Crystal  Case  Theory  Remark  Minimum stable defect charge q [e]
m-hafnium oxide  F_i–Sn_Hf center  HSE06  Sn_Hf–F_i can rearrange into a lower defect; shallow levels aren't counted  -3